Relaxed structures from a DFT study of the reaction AlCl2* → AlCl* + Cl* (decomposition of an adsorbed fragment; the group's Cl moves to a surface Si atom that is two bonds from its site, and its Al atom bonds to a surface Si atom that is bonded to its site) at the two atoms of one dimer (Si-AlCl2 and Si-Cl) on otherwise clean Si0.5Ge0.5(001)-2×1, strained to the lattice of Si (−2.0%)

They can include metastable forms and reference structures, such as a clean host or a free molecule. Learned potentials proposed many of the starting structures, and made any amorphous part.

A slab (AlCl3Ge55H32Si57), relaxed in r2SCAN+rVV10 with the first 64 atoms held:
148
Lattice="15.3748 0 0 0 15.3748 0 0 0 25" pbc="T T F"
H 1.922 0.803 6.033
H 5.766 0.766 6
H 9.609 0.803 6.033
H 13.453 0.766 6
H 1.922 3.04 6.033
H 9.609 3.04 6.033
H 5.766 3.078 6
H 13.453 3.078 6
H 1.922 4.647 6.033
H 5.766 4.647 6.033
H 9.609 4.61 6
H 13.453 4.61 6
H 1.922 6.884 6.033
H 5.766 6.884 6.033
H 9.609 6.922 6
H 13.453 6.922 6
H 1.922 8.453 6
H 5.766 8.453 6
H 9.609 8.453 6
H 13.453 8.491 6.033
H 13.453 10.728 6.033
H 1.922 10.765 6
H 5.766 10.765 6
H 9.609 10.765 6
H 1.922 12.335 6.033
H 5.766 12.335 6.033
H 9.609 12.297 6
H 13.453 12.335 6.033
H 1.922 14.571 6.033
H 5.766 14.571 6.033
H 9.609 14.609 6
H 13.453 14.571 6.033
Si 1.922 1.922 7.018
Ge 5.766 1.922 7.018
Si 9.609 1.922 7.018
Ge 13.453 1.922 7.018
Si 1.922 5.766 7.018
Si 5.766 5.766 7.018
Ge 9.609 5.766 7.018
Ge 13.453 5.766 7.018
Ge 1.922 9.609 7.018
Ge 5.766 9.609 7.018
Ge 9.609 9.609 7.018
Si 13.453 9.609 7.018
Si 1.922 13.453 7.018
Si 5.766 13.453 7.018
Ge 9.609 13.453 7.018
Si 13.453 13.453 7.018
Si 0 1.922 8.424
Ge 3.844 1.922 8.424
Si 7.687 1.922 8.424
Ge 11.531 1.922 8.424
Ge 0 5.766 8.424
Si 3.844 5.766 8.424
Ge 7.687 5.766 8.424
Ge 11.531 5.766 8.424
Ge 0 9.609 8.424
Si 3.844 9.609 8.424
Si 7.687 9.609 8.424
Si 11.531 9.609 8.424
Ge 0 13.453 8.424
Ge 3.844 13.453 8.424
Si 7.687 13.453 8.424
Si 11.531 13.453 8.424
Si 7.673 0.004 9.79
Si 15.316 0.027 9.813
Ge 7.659 3.817 9.828
Si 11.604 3.833 9.82
Ge 15.328 3.812 9.843
Si 3.88 3.863 9.781
Ge 3.831 7.693 9.818
Ge 7.666 7.714 9.846
Ge 11.56 7.73 9.833
Si 15.36 7.69 9.819
Ge 3.873 11.5 9.838
Si 7.701 11.526 9.779
Si 11.548 11.528 9.792
Si 15.354 11.534 9.823
Ge 3.832 0.001 9.881
Ge 11.544 15.348 9.87
Ge 1.972 3.809 11.145
Ge 9.657 3.772 11.135
Si 1.878 7.71 11.147
Si 1.9 11.505 11.121
Si 9.611 11.518 11.118
Si 1.843 0.022 11.152
Si 9.618 7.748 11.152
Si 9.551 15.372 11.171
Ge 5.803 0.001 11.321
Si 13.47 0.001 11.306
Ge 5.728 3.838 11.302
Si 13.439 3.811 11.307
Ge 5.736 7.706 11.338
Ge 13.494 7.729 11.308
Ge 5.837 11.509 11.298
Ge 13.455 11.554 11.293
Ge 9.747 5.782 12.418
Si 1.909 1.891 12.526
Ge 1.944 5.78 12.541
Si 1.903 9.623 12.472
Si 9.611 9.627 12.519
Ge 1.9 13.439 12.498
Si 9.646 13.433 12.457
Si 9.586 1.886 12.562
Si 13.416 1.91 12.698
Ge 13.545 5.747 12.736
Si 13.462 13.488 12.737
Ge 5.705 1.925 12.824
Ge 5.748 5.763 12.784
Ge 5.758 9.617 12.848
Si 13.481 9.64 12.754
Ge 5.766 13.433 12.796
Ge 7.894 5.781 13.908
Ge 0.023 1.861 14.041
Si 0.101 9.544 14.008
Si 3.668 9.699 14.044
Ge 11.452 9.683 14.045
Si 7.835 13.436 14.027
Ge 11.433 13.467 14.047
Ge 11.431 1.848 14.057
Si 3.669 1.996 14.086
Ge 11.524 5.778 14.063
Si 0.116 5.914 14.119
Si 7.819 9.578 14.121
Si 3.734 13.27 14.089
Si 0.035 13.57 14.074
Ge 7.751 1.976 14.199
Ge 3.778 5.628 14.233
Si 0.944 3.883 14.844
Si 2.806 7.687 14.828
Si 0.941 11.567 14.786
Si 8.865 11.53 14.873
Ge 2.846 15.307 14.89
Si 8.842 15.353 14.903
Si 10.914 3.838 15.263
Si 8.492 7.661 15.331
Si 10.877 7.715 15.253
Ge 8.487 3.948 15.506
Si 0.578 7.763 15.53
Ge 3.215 11.481 15.673
Ge 11.126 11.568 15.671
Ge 11.108 15.339 15.685
Ge 0.466 15.371 15.694
Ge 3.201 3.737 15.761
Al 7.529 5.896 16.709
Cl 11.805 3.793 17.14
Cl 11.662 7.756 17.175
Cl 5.627 5.978 17.604

A slab (AlCl3Ge55H32Si57), relaxed in r2SCAN+rVV10 with the first 64 atoms held:
148
Lattice="15.3748 0 0 0 15.3748 0 0 0 25" pbc="T T F"
H 1.922 0.803 6.033
H 5.766 0.766 6
H 9.609 0.803 6.033
H 13.453 0.766 6
H 1.922 3.04 6.033
H 9.609 3.04 6.033
H 5.766 3.078 6
H 13.453 3.078 6
H 1.922 4.647 6.033
H 5.766 4.647 6.033
H 9.609 4.61 6
H 13.453 4.61 6
H 1.922 6.884 6.033
H 5.766 6.884 6.033
H 9.609 6.922 6
H 13.453 6.922 6
H 1.922 8.453 6
H 5.766 8.453 6
H 9.609 8.453 6
H 13.453 8.491 6.033
H 13.453 10.728 6.033
H 1.922 10.765 6
H 5.766 10.765 6
H 9.609 10.765 6
H 1.922 12.335 6.033
H 5.766 12.335 6.033
H 9.609 12.297 6
H 13.453 12.335 6.033
H 1.922 14.571 6.033
H 5.766 14.571 6.033
H 9.609 14.609 6
H 13.453 14.571 6.033
Si 1.922 1.922 7.018
Ge 5.766 1.922 7.018
Si 9.609 1.922 7.018
Ge 13.453 1.922 7.018
Si 1.922 5.766 7.018
Si 5.766 5.766 7.018
Ge 9.609 5.766 7.018
Ge 13.453 5.766 7.018
Ge 1.922 9.609 7.018
Ge 5.766 9.609 7.018
Ge 9.609 9.609 7.018
Si 13.453 9.609 7.018
Si 1.922 13.453 7.018
Si 5.766 13.453 7.018
Ge 9.609 13.453 7.018
Si 13.453 13.453 7.018
Si 0 1.922 8.424
Ge 3.844 1.922 8.424
Si 7.687 1.922 8.424
Ge 11.531 1.922 8.424
Ge 0 5.766 8.424
Si 3.844 5.766 8.424
Ge 7.687 5.766 8.424
Ge 11.531 5.766 8.424
Ge 0 9.609 8.424
Si 3.844 9.609 8.424
Si 7.687 9.609 8.424
Si 11.531 9.609 8.424
Ge 0 13.453 8.424
Ge 3.844 13.453 8.424
Si 7.687 13.453 8.424
Si 11.531 13.453 8.424
Si 7.671 0 9.791
Si 15.321 0.029 9.809
Ge 7.652 3.818 9.838
Si 11.573 3.847 9.841
Ge 15.32 3.815 9.848
Si 3.886 3.87 9.79
Ge 3.845 7.683 9.821
Ge 11.568 7.711 9.829
Si 15.372 7.685 9.815
Ge 3.866 11.505 9.828
Si 7.695 11.529 9.772
Si 11.563 11.541 9.772
Si 15.361 11.536 9.821
Ge 7.675 7.71 9.851
Ge 11.544 15.341 9.868
Ge 3.836 15.372 9.88
Si 1.846 0.028 11.148
Ge 1.969 3.815 11.146
Si 1.888 7.717 11.145
Si 1.903 11.512 11.124
Si 9.629 11.551 11.071
Ge 9.627 3.809 11.191
Si 9.637 7.702 11.155
Si 9.552 15.347 11.168
Si 13.474 0.009 11.296
Si 13.421 3.824 11.309
Ge 5.73 3.851 11.331
Ge 13.504 7.712 11.295
Ge 5.819 11.521 11.279
Ge 13.457 11.563 11.281
Ge 5.801 15.365 11.326
Ge 5.747 7.676 11.35
Si 9.685 9.643 12.389
Si 1.917 1.895 12.525
Si 9.589 1.861 12.54
Ge 1.915 5.789 12.539
Si 1.925 9.627 12.473
Ge 1.882 13.448 12.498
Si 9.569 13.417 12.483
Ge 9.563 5.801 12.566
Si 13.43 1.921 12.688
Si 13.534 9.634 12.712
Si 13.466 13.499 12.724
Ge 5.715 1.914 12.816
Ge 13.506 5.75 12.761
Ge 5.758 9.619 12.795
Ge 5.76 13.423 12.811
Ge 5.774 5.762 12.863
Si 7.906 9.622 13.86
Ge 11.503 9.586 13.949
Ge 0.033 1.874 14.036
Si 0.121 9.551 14
Si 3.692 9.708 14.046
Ge 11.416 13.586 13.99
Ge 11.46 1.815 14.062
Si 3.681 1.999 14.085
Ge 7.772 1.998 14.15
Ge 11.483 5.808 14.125
Si 0.095 5.93 14.13
Si 3.718 13.274 14.082
Si 7.795 13.351 14.091
Si 0.022 13.585 14.08
Ge 3.752 5.637 14.224
Ge 7.796 5.721 14.256
Si 0.942 3.9 14.848
Si 2.803 7.703 14.826
Si 0.934 11.582 14.78
Si 10.52 3.814 14.887
Ge 2.845 15.313 14.887
Si 8.732 15.34 14.879
Ge 10.845 11.551 15.195
Si 8.4 7.819 15.32
Si 10.787 7.761 15.283
Si 8.402 11.428 15.326
Si 0.574 7.782 15.537
Ge 0.463 0.01 15.695
Ge 3.205 11.489 15.671
Ge 11.015 15.35 15.717
Ge 3.197 3.746 15.755
Ge 8.285 3.813 15.821
Al 7.523 9.619 16.718
Cl 11.606 7.803 17.186
Cl 11.729 11.599 17.197
Cl 5.709 9.564 17.779

A slab (AlCl3Ge55H32Si57), relaxed in r2SCAN+rVV10 with the first 64 atoms held:
148
Lattice="15.3748 0 0 0 15.3748 0 0 0 25" pbc="T T F"
H 1.922 0.803 6.033
H 5.766 0.766 6
H 9.609 0.803 6.033
H 13.453 0.766 6
H 1.922 3.04 6.033
H 9.609 3.04 6.033
H 5.766 3.078 6
H 13.453 3.078 6
H 1.922 4.647 6.033
H 5.766 4.647 6.033
H 9.609 4.61 6
H 13.453 4.61 6
H 1.922 6.884 6.033
H 5.766 6.884 6.033
H 9.609 6.922 6
H 13.453 6.922 6
H 1.922 8.453 6
H 5.766 8.453 6
H 9.609 8.453 6
H 13.453 8.491 6.033
H 13.453 10.728 6.033
H 1.922 10.765 6
H 5.766 10.765 6
H 9.609 10.765 6
H 1.922 12.335 6.033
H 5.766 12.335 6.033
H 9.609 12.297 6
H 13.453 12.335 6.033
H 1.922 14.571 6.033
H 5.766 14.571 6.033
H 9.609 14.609 6
H 13.453 14.571 6.033
Si 1.922 1.922 7.018
Ge 5.766 1.922 7.018
Si 9.609 1.922 7.018
Ge 13.453 1.922 7.018
Si 1.922 5.766 7.018
Si 5.766 5.766 7.018
Ge 9.609 5.766 7.018
Ge 13.453 5.766 7.018
Ge 1.922 9.609 7.018
Ge 5.766 9.609 7.018
Ge 9.609 9.609 7.018
Si 13.453 9.609 7.018
Si 1.922 13.453 7.018
Si 5.766 13.453 7.018
Ge 9.609 13.453 7.018
Si 13.453 13.453 7.018
Si 0 1.922 8.424
Ge 3.844 1.922 8.424
Si 7.687 1.922 8.424
Ge 11.531 1.922 8.424
Ge 0 5.766 8.424
Si 3.844 5.766 8.424
Ge 7.687 5.766 8.424
Ge 11.531 5.766 8.424
Ge 0 9.609 8.424
Si 3.844 9.609 8.424
Si 7.687 9.609 8.424
Si 11.531 9.609 8.424
Ge 0 13.453 8.424
Ge 3.844 13.453 8.424
Si 7.687 13.453 8.424
Si 11.531 13.453 8.424
Si 7.671 0 9.791
Si 15.321 0.029 9.809
Ge 7.652 3.818 9.838
Si 11.574 3.847 9.841
Ge 15.32 3.815 9.848
Si 3.886 3.871 9.79
Ge 3.845 7.683 9.821
Ge 11.568 7.711 9.829
Si 15.372 7.685 9.815
Ge 3.865 11.505 9.828
Si 7.694 11.529 9.772
Si 11.563 11.54 9.772
Si 15.362 11.536 9.821
Ge 7.675 7.71 9.851
Ge 11.544 15.341 9.868
Ge 3.836 15.372 9.88
Si 1.846 0.029 11.149
Ge 1.969 3.816 11.146
Si 1.887 7.718 11.145
Si 1.902 11.513 11.124
Si 9.629 11.552 11.071
Ge 9.628 3.809 11.19
Si 9.636 7.702 11.155
Si 9.552 15.348 11.168
Si 13.474 0.009 11.296
Si 13.421 3.823 11.308
Ge 5.73 3.85 11.331
Ge 13.504 7.712 11.295
Ge 5.819 11.52 11.279
Ge 13.458 11.564 11.281
Ge 5.801 15.364 11.325
Ge 5.747 7.676 11.351
Si 9.686 9.643 12.39
Si 1.917 1.896 12.524
Si 9.589 1.861 12.541
Ge 1.916 5.79 12.54
Si 1.926 9.629 12.474
Ge 1.881 13.449 12.499
Si 9.568 13.417 12.483
Ge 9.564 5.799 12.565
Si 13.43 1.921 12.688
Si 13.534 9.635 12.711
Si 13.466 13.499 12.724
Ge 5.714 1.914 12.816
Ge 13.506 5.749 12.76
Ge 5.757 9.619 12.796
Ge 5.758 13.423 12.81
Ge 5.773 5.761 12.862
Si 7.906 9.62 13.859
Ge 11.504 9.585 13.95
Ge 0.033 1.875 14.036
Si 0.121 9.554 14
Si 3.691 9.707 14.047
Ge 11.415 13.584 13.99
Ge 11.46 1.813 14.062
Si 3.68 1.998 14.085
Ge 7.771 1.995 14.149
Ge 11.485 5.804 14.123
Si 0.094 5.931 14.13
Si 3.717 13.273 14.083
Si 7.794 13.349 14.089
Si 0.021 13.588 14.081
Ge 3.752 5.637 14.225
Ge 7.797 5.718 14.252
Si 0.942 3.901 14.848
Si 2.805 7.703 14.829
Si 0.934 11.585 14.779
Si 10.52 3.811 14.886
Ge 2.845 15.313 14.887
Si 8.729 15.338 14.88
Ge 10.845 11.549 15.197
Si 8.407 7.812 15.315
Si 10.791 7.758 15.282
Si 8.402 11.427 15.327
Si 0.574 7.783 15.535
Ge 0.463 0.013 15.696
Ge 3.203 11.49 15.672
Ge 11.013 15.348 15.717
Ge 3.197 3.745 15.755
Ge 8.284 3.81 15.818
Al 7.49 9.607 16.682
Cl 11.608 7.798 17.185
Cl 11.741 11.594 17.193
Cl 5.622 9.528 17.649

A slab (AlCl3Ge55H34Si57), relaxed in r2SCAN+rVV10 with the first 64 atoms held:
150
Lattice="15.3748 0 0 0 15.3748 0 0 0 25" pbc="T T F"
H 1.922 0.803 6.033
H 5.766 0.766 6
H 9.609 0.803 6.033
H 13.453 0.766 6
H 1.922 3.04 6.033
H 9.609 3.04 6.033
H 5.766 3.078 6
H 13.453 3.078 6
H 1.922 4.647 6.033
H 5.766 4.647 6.033
H 9.609 4.61 6
H 13.453 4.61 6
H 1.922 6.884 6.033
H 5.766 6.884 6.033
H 9.609 6.921 6
H 13.453 6.921 6
H 1.922 8.453 6
H 5.766 8.453 6
H 9.609 8.453 6
H 13.453 8.491 6.033
H 13.453 10.728 6.033
H 1.922 10.765 6
H 5.766 10.765 6
H 9.609 10.765 6
H 1.922 12.335 6.033
H 5.766 12.335 6.033
H 9.609 12.297 6
H 13.453 12.335 6.033
H 1.922 14.571 6.033
H 5.766 14.571 6.033
H 9.609 14.609 6
H 13.453 14.571 6.033
Si 1.922 1.922 7.018
Ge 5.766 1.922 7.018
Si 9.609 1.922 7.018
Ge 13.453 1.922 7.018
Si 1.922 5.766 7.018
Si 5.766 5.766 7.018
Ge 9.609 5.766 7.018
Ge 13.453 5.766 7.018
Ge 1.922 9.609 7.018
Ge 5.766 9.609 7.018
Ge 9.609 9.609 7.018
Si 13.453 9.609 7.018
Si 1.922 13.453 7.018
Si 5.766 13.453 7.018
Ge 9.609 13.453 7.018
Si 13.453 13.453 7.018
Si 0 1.922 8.424
Ge 3.844 1.922 8.424
Si 7.687 1.922 8.424
Ge 11.531 1.922 8.424
Ge 0 5.766 8.424
Si 3.844 5.766 8.424
Ge 7.687 5.766 8.424
Ge 11.531 5.766 8.424
Ge 0 9.609 8.424
Si 3.844 9.609 8.424
Si 7.687 9.609 8.424
Si 11.531 9.609 8.424
Ge 0 13.453 8.424
Ge 3.844 13.453 8.424
Si 7.687 13.453 8.424
Si 11.531 13.453 8.424
Si 7.677 0.003 9.795
Si 15.318 0.029 9.812
Ge 7.658 3.816 9.826
Si 11.601 3.832 9.821
Ge 15.324 3.811 9.845
Si 3.879 3.863 9.779
Ge 3.833 7.692 9.815
Ge 7.67 7.715 9.847
Ge 11.56 7.729 9.83
Si 15.364 7.688 9.815
Ge 3.874 11.5 9.838
Si 7.697 11.526 9.78
Si 11.545 11.527 9.789
Si 15.356 11.534 9.823
Ge 3.834 0.002 9.879
Ge 11.543 15.349 9.87
Si 1.845 0.024 11.15
Ge 1.971 3.811 11.144
Ge 9.653 3.768 11.137
Si 1.88 7.712 11.145
Si 1.901 11.507 11.122
Si 9.611 11.513 11.114
Si 9.624 7.75 11.155
Si 9.556 15.37 11.182
Ge 5.802 0.001 11.32
Si 13.471 0.008 11.302
Ge 5.726 3.839 11.299
Si 13.435 3.81 11.309
Ge 5.736 7.709 11.335
Ge 13.497 7.718 11.298
Ge 5.833 11.511 11.302
Ge 13.452 11.553 11.289
Ge 9.744 5.782 12.414
Si 1.91 1.893 12.523
Ge 1.945 5.783 12.538
Si 1.904 9.624 12.472
Si 9.584 9.627 12.516
Ge 1.902 13.442 12.499
Si 9.621 13.423 12.454
Si 9.585 1.885 12.572
Si 13.41 1.912 12.706
Ge 13.537 5.745 12.741
Si 13.497 9.63 12.735
Si 13.476 13.492 12.724
Ge 5.706 1.928 12.82
Ge 5.749 5.765 12.778
Ge 5.758 9.613 12.849
Ge 5.768 13.439 12.799
Ge 7.892 5.791 13.902
Ge 0.024 1.859 14.038
Si 0.103 9.537 14.009
Ge 11.462 9.601 13.998
Si 3.669 9.7 14.042
Si 7.841 13.421 14.006
Ge 11.44 13.544 14.007
Ge 11.424 1.866 14.073
Si 3.67 1.996 14.083
Ge 11.511 5.758 14.065
Si 0.115 5.912 14.115
Si 7.821 9.599 14.104
Si 3.736 13.269 14.089
Si 0.038 13.569 14.073
Ge 7.744 1.995 14.204
Ge 3.781 5.629 14.23
Si 0.949 3.881 14.836
Si 2.808 7.688 14.826
Si 0.942 11.563 14.781
Ge 2.85 15.306 14.887
Si 8.792 15.358 14.907
Si 10.909 3.842 15.3
Si 8.452 7.674 15.332
Si 10.839 7.684 15.255
Si 8.453 11.541 15.272
Ge 10.886 11.561 15.294
Ge 8.483 3.966 15.505
Si 0.579 7.758 15.53
Ge 3.213 11.479 15.673
Ge 0.469 15.37 15.691
Ge 11.068 15.355 15.686
Ge 3.203 3.738 15.757
H 11.516 3.835 16.662
Al 7.51 5.902 16.717
H 11.435 11.558 16.725
Cl 11.64 7.733 17.174
Cl 7.635 11.601 17.181
Cl 5.617 5.966 17.632

A slab (AlCl3Ge55H32Si57), relaxed in r2SCAN+rVV10 with the first 64 atoms held:
148
Lattice="15.3748 0 0 0 15.3748 0 0 0 25" pbc="T T F"
H 1.922 0.803 6.033
H 5.766 0.766 6
H 9.609 0.803 6.033
H 13.453 0.766 6
H 1.922 3.04 6.033
H 9.609 3.04 6.033
H 5.766 3.078 6
H 13.453 3.078 6
H 1.922 4.647 6.033
H 5.766 4.647 6.033
H 9.609 4.61 6
H 13.453 4.61 6
H 1.922 6.884 6.033
H 5.766 6.884 6.033
H 9.609 6.921 6
H 13.453 6.921 6
H 1.922 8.453 6
H 5.766 8.453 6
H 9.609 8.453 6
H 13.453 8.491 6.033
H 13.453 10.728 6.033
H 1.922 10.765 6
H 5.766 10.765 6
H 9.609 10.765 6
H 1.922 12.335 6.033
H 5.766 12.335 6.033
H 9.609 12.297 6
H 13.453 12.335 6.033
H 1.922 14.571 6.033
H 5.766 14.571 6.033
H 9.609 14.609 6
H 13.453 14.571 6.033
Si 1.922 1.922 7.018
Ge 5.766 1.922 7.018
Si 9.609 1.922 7.018
Ge 13.453 1.922 7.018
Si 1.922 5.766 7.018
Si 5.766 5.766 7.018
Ge 9.609 5.766 7.018
Ge 13.453 5.766 7.018
Ge 1.922 9.609 7.018
Ge 5.766 9.609 7.018
Ge 9.609 9.609 7.018
Si 13.453 9.609 7.018
Si 1.922 13.453 7.018
Si 5.766 13.453 7.018
Ge 9.609 13.453 7.018
Si 13.453 13.453 7.018
Si 0 1.922 8.424
Ge 3.844 1.922 8.424
Si 7.687 1.922 8.424
Ge 11.531 1.922 8.424
Ge 0 5.766 8.424
Si 3.844 5.766 8.424
Ge 7.687 5.766 8.424
Ge 11.531 5.766 8.424
Ge 0 9.609 8.424
Si 3.844 9.609 8.424
Si 7.687 9.609 8.424
Si 11.531 9.609 8.424
Ge 0 13.453 8.424
Ge 3.844 13.453 8.424
Si 7.687 13.453 8.424
Si 11.531 13.453 8.424
Si 7.678 0.002 9.795
Si 15.319 0.029 9.81
Ge 7.66 3.816 9.829
Si 11.601 3.832 9.822
Ge 15.325 3.812 9.844
Si 3.88 3.863 9.779
Ge 3.83 7.692 9.813
Ge 7.667 7.716 9.845
Ge 11.558 7.729 9.83
Si 15.364 7.688 9.814
Ge 3.876 11.5 9.838
Si 7.698 11.526 9.782
Si 11.546 11.527 9.79
Si 15.357 11.534 9.822
Ge 3.833 0.002 9.877
Ge 11.54 15.349 9.871
Si 1.846 0.024 11.149
Ge 1.972 3.811 11.143
Ge 9.655 3.766 11.143
Si 1.879 7.711 11.145
Si 1.902 11.507 11.121
Si 9.613 11.511 11.118
Si 9.62 7.752 11.154
Si 9.555 15.368 11.187
Ge 5.8 0.001 11.317
Si 13.472 0.008 11.299
Ge 5.727 3.839 11.301
Si 13.436 3.811 11.308
Ge 5.732 7.709 11.331
Ge 13.497 7.716 11.296
Ge 5.833 11.511 11.304
Ge 13.453 11.552 11.288
Ge 9.742 5.783 12.414
Si 1.91 1.892 12.522
Ge 1.944 5.782 12.539
Si 1.903 9.624 12.471
Si 9.578 9.629 12.521
Ge 1.902 13.442 12.498
Si 9.615 13.417 12.463
Si 9.583 1.885 12.582
Si 13.415 1.912 12.702
Ge 13.539 5.745 12.74
Si 13.499 9.628 12.733
Si 13.481 13.492 12.721
Ge 5.705 1.926 12.82
Ge 5.747 5.767 12.777
Ge 5.755 9.611 12.848
Ge 5.765 13.442 12.798
Ge 7.889 5.801 13.902
Ge 0.026 1.858 14.037
Si 0.103 9.536 14.009
Ge 11.468 9.595 13.996
Si 3.668 9.699 14.041
Si 7.833 13.421 14.01
Ge 11.451 13.55 14.007
Ge 11.437 1.863 14.074
Si 3.669 1.996 14.082
Ge 11.517 5.761 14.068
Si 0.115 5.912 14.116
Si 7.815 9.598 14.107
Si 3.736 13.269 14.089
Si 0.039 13.57 14.072
Ge 7.738 1.993 14.212
Ge 3.78 5.628 14.23
Si 0.946 3.881 14.837
Si 2.807 7.687 14.823
Si 0.94 11.563 14.781
Ge 2.849 15.305 14.888
Si 8.791 15.357 14.903
Si 10.905 3.841 15.282
Si 8.452 7.677 15.336
Si 10.839 7.684 15.258
Si 8.442 11.54 15.271
Ge 10.885 11.56 15.296
Ge 8.489 3.969 15.504
Si 0.58 7.758 15.532
Ge 3.212 11.479 15.673
Ge 0.468 15.37 15.692
Ge 11.067 15.356 15.684
Ge 3.201 3.737 15.757
Al 7.513 5.901 16.719
Cl 11.642 7.738 17.174
Cl 7.612 11.6 17.175
Cl 5.626 5.963 17.645
